Ge-I, substitutional Bi adjacent to substitutional S, spin-polarized, total moment 1 μB at charge state 0 and 0 μB at charge state -1 by HISS (remark: it has rearranged away from the named sites; one charge is never the lowest (negative U); such values missed their lab check) -> E(q = 0, R$_{eq}$ of q = -1) − E(q = 0, R$_{eq}$ of q = 0) 0.37 eV, Huang–Rhys factor for lattice relaxation after the charge-state change -1 → 0, evaluated in charge state 0 40, effective harmonic phonon energy of the q = 0 potential energy curve in the 0/-1 configuration coordinate diagram 9 meV, effective harmonic phonon energy of the q = -1 potential energy curve in the 0/-1 configuration coordinate diagram 13 meV, luminescence band width at 0 K for capture of a hole by the defect with charge -1 0.14 eV
cubic GaAs, As antisite on the Ga site adjacent to a Be substitutional on Ga, charge 0, spin 1/2, about Cs symmetry, nucleus: As with 3 Ga at 2.46 to 2.47 Å and 1 As at 2.58 Å, with the most spin by r²SCAN on HSE06 geometries -> ⁷⁵As NQCC 109 MHz, net spin within the atom's Voronoi cell 0.203 electrons
AlH(CH$_3$)$_2$(ad) → Al(CH$_3$)$_2$(ad) + H(ad) on Al/Ni-terminated NiAl(110) precovered with CH$_2$CHCH$_2$ at 3.2 × 10¹⁴ cm⁻², supercell area of 0.94 nm² by optB88-vdW//rev-vdW-DF2 (remark: the same calculation in rev-vdW-DF2 missed its lab check on clean surfaces' barriers; the layer rearranges into a lower form than its reference) -> E$_a$ of the reverse step, with the products adsorbed apart as the reference 0.30 eV
a single Ta adatom at an A step (with a square microfacet) of Au(111) by r²SCAN+rVV10 (remark: this method missed its lab check on barriers; the adatom is metastable, as it's lower once it enters or rearranges the surface; it may sink or react before it hops) -> activation energy for adatom hopping on the upper terrace 0.063 eV, barrier to adatom hopping along the ascending step edge, on the lower terrace side 0.615 eV
CF$_2$C(O)CHC(CF$_3$)O(ads) → CF$_3$C(O)CHC(CF)O(ads) + F(ads) on Al/Cu-terminated θ-CuAl$_2$(101) by rev-vdW-DF2 (remark: this method missed its lab check; the saddle has no imaginary mode on a rigid slab) -> activation energy (E$_a$) relative to the adsorbed reactant state 0.25 eV
orthorhombic Hf$_{0.5}$Zr$_{0.5}$O$_2$(100) film on an amorphous SiO$_2$ substrate, added F atom (bonded to 1 Hf at 1.92 Å; 0.7 Å into the amorphous SiO2 from the interface) at an O vacancy with added 2 F (charge 0; at the interface) in a stack by HSE06 ΔSCF (remark: atoms' shifts narrowly missed their lab check; one small model of the interface; the alloy is an ordered stand-in) -> core-level F 1s binding energy (from the valence band maximum of orthorhombic Hf0.5Zr0.5O2, calibrated to one measured line) 680.47 eV
Hf(NH2)Cp2 adsorbed on Hf/N-terminated HfN(100) by rev-vdW-DF2 -> Bader charge on the adsorbate (net) -0.96 e, ΔWF on adsorption, 1.54 nm² per adsorbate -0.02 eV, top harmonic vibrational frequency of the adsorbed species 3404 1/cm
wurtzite GaN, Fe substitutional on Ga adjacent to the N vacancy, spin-polarized, total moment 5 μB at charge state +1 and 4 μB at charge state 0 by HSE06 (remark: such values missed their lab check) -> spectral width of the emission at T = 0 K (e⁻ capture, initial q = +1) 0.37 eV, luminescence band width at 0 K for capture of a hole by the defect with charge 0 0.38 eV